Formula  Symmetry  System  Theory  Remark  Result
tetragonal PdK2Cl4  P4/mmm, tetragonal  +1.2% biaxial strain in the (100) plane  r2SCAN  -  CBM effective mass 1.09 m0
tetragonal In4P2AsSb  P-4m2, tetragonal  -0.75% biaxial strain in the (001) plane  PBEsol  -  atomic volume 28.1 Å3/atom
monoclinic V5P4Br4  Cm, monoclinic  +1% biaxial strain in the (001) plane  PBE  -  N(E) within ~0.4 eV of EF 0.592 states/eV per atom; elastic strain energy 0.905 meV atom⁻¹; average in-plane normal stress (+ tensile, − compressive) 0.854 GPa
EuCd2Sb2  P-3m1  at 6 GPa  r2SCAN  doubtful  N(E) within ~0.2 eV of EF 0.118 states/eV per atom; spin polarization around the Fermi energy 81.18 %
orthorhombic CGeSi  Imma, orthorhombic  -  WC  doubtful: it includes the strain energy of another functional's geometry  formation energy 0.68 eV atom⁻¹
Na2S  Pnma  -  PBEsol  -  theoretical Eg 2.06 eV
orthorhombic ordered Ge0.125Si0.875  Pmm2, orthorhombic  at 4 GPa  PBE  -  theoretical minimum direct band gap 0.575 eV
monoclinic Al2GaIn2Sb5  Cm, monoclinic  -4.5% biaxial strain in the (001) plane  rSCAN  -  hole effective mass (harmonic mean over directions) 0.133 m0; elastic strain energy 38.82 meV atom⁻¹; average in-plane normal stress (+ tensile, − compressive) -4.535 GPa
rhombohedral TiRuSi4  R-3m, rhombohedral  on the lattice of RuCoSi4  PBEsol  -  theoretical Eg 0.00 eV
GeBi2Sb2Te7  P3m1  -  LDA  doubtful: the gap is so narrow that the bands may be inverted  hole effective mass (harmonic mean over directions) 0.059 m0
monoclinic InScSi2O7  C2, monoclinic  -  LDA  -  hole effective mass (harmonic mean over directions) 2.232 m0
rhombohedral ZnCd5S6  R3, rhombohedral  -3% biaxial strain in the (0001) plane  PBEsol  -  lattice parameter a 6.836 Å; unit-cell parameter c 20.43 Å; mass per unit volume 4.939 g/cm³; mean nearest-neighbour distance 2.415 Å; minimum first-shell distance around Zn 2.312 Å; largest Zn–ligand distance in the first coordination shell 2.337 Å